Simulation summary

With r2SCAN with a full core hole, we obtain for an O atom (neighbours Zn at 1.88 Å (which has 4 O), Zn at 1.89 Å (4 O), Zn at 1.90 Å (5 O)) in amorphous Ga-Zn-O with Ga:Zn = 1:2 (no defects, quench #1, broadening = 1 eV, energy calibrated to expt. ZnO peak) (remark: such values missed their lab check; a learned potential made the glass) an O K-edge onset energy (σ = 0.25 Mb) of 531.76 eV, a spectral centroid Ec of the oxygen K-edge absorption in the range 528 to 548 eV of 538.53 eV, an E_peak (O K-edge XAS, peak 1 of 3) of 536.2 eV, an energy position of oxygen K-edge XANES peak 2 of 3 of 541.3 eV and an E_peak (O K-edge absorption, peak 3 of 3) of 543.4 eV. Calculations on an O atom (of a hydroxyl; neighbours Ga at 1.94 Å (which has 5 O), Ga at 1.95 Å (5 O); H at 0.969 Å; 0.97 Å from the defect) at interstitial H (charge +1; as a hydroxyl; nearest metals Ga at 2.5 Å, Ga at 2.6 Å, Ga at 2.6 Å, Ga at 3.1 Å and Ga at 3.2 Å) in amorphous InGaZnO_x (In/Ga/Zn molar ratio 1/4/1) (broadening = 1 eV, energy calibrated to expt. ZnO peak) with r2SCAN with a full core hole (remark: such values missed their lab check; a learned potential made the glass) yield an O K-edge onset energy (σ = 0.25 Mb) of 533.69 eV, a spectral centroid Ec of the oxygen K-edge absorption in the range 528 to 548 eV of 540.03 eV, an E_peak (O K-edge XAS, peak 1 of 3) of 536.2 eV, an energy position of oxygen K-edge XANES peak 2 of 3 of 540.9 eV and an E_peak (O K-edge absorption, peak 3 of 3) of 544.1 eV. With r2SCAN with half a core hole, we obtain for an O atom (neighbours Ga at 1.84 Å (which has 4 O), Zn at 2.01 Å (4 O), Zn at 2.07 Å (4 O), In at 2.21 Å (6 O)) in amorphous InGaZnO_x (In/Ga/Zn molar ratio 2/1/2) (no defects, quench #6, broadening = 1 eV, energy calibrated to expt. ZnO peak) (remark: such values missed their lab check; a learned potential made the glass) an O K-edge onset energy (σ = 0.25 Mb) of 532.89 eV, a spectral centroid Ec of the oxygen K-edge absorption in the range 528 to 548 eV of 538.91 eV, an E_peak (O K-edge XAS, peak 1 of 2) of 535.6 eV and an energy position of oxygen K-edge XANES peak 2 of 2 of 537.9 eV. Calculations on the O atom (of those within 4 Å) whose 1s level changes most at an O vacancy (charge 0) in amorphous InGaZnO_x (In/Ga/Zn molar ratio 1/2/1) with LAK with a full core hole on r2SCAN geometries (remark: such values missed their lab check; a learned potential made the glass; some sites include a lasting rearrangement of the glass) yield a photon energy at which the O K-edge absorption cross-section rises to 0.25 Mb (mean of 32 sites, 1 eV broadening, calibrated on the experimental ZnO peak) of 531.91 eV, an O K-edge onset (σ = 0.25 Mb, 1 eV broadening, calibrated to expt. ZnO peak, min. of 32 sites) of 530.45 eV, a maximum O K-edge absorption onset over 32 sites (cross-section threshold 0.25 Mb, 1 eV broadening, calibrated to the measured ZnO peak) of 533.03 eV, a spread (1 s.d.) of the X-ray absorption onset at the oxygen K edge among 32 sites of 0.55 eV, an O K-edge absorption onset averaged over the 7 sites bonded to 2 Ga and 1 Zn (0.25 Mb threshold, 1 eV broadening, calibrated to the measured ZnO peak) of 532.30 eV and an O K-edge absorption onset averaged over the 3 sites bonded to 2 In and 1 Ga (0.25 Mb threshold, 1 eV broadening, calibrated to the measured ZnO peak) of 531.23 eV.